When the reaction Ca-O + H2 → Ca-H + H-O of one molecule with one Ca-O bond in a-CaMgSi2O6 (at one 2.24 Å bond picked for a low transition state, with the attacked Ca bonded to 5 O, and the leaving O to 1 Si, 1 Mg and 1 Ca at angles of 99° and 107° to the bond) is calculated with PBE0-D3(BJ) on r2SCAN+rVV10 geometries (remark: a learned potential made the glass), the calculated E_g(Γ) before the molecule arrives is 6.59 eV and the calculated reactant-state energy gap of the cell at the Gamma point (molecule alongside) is 6.67 eV.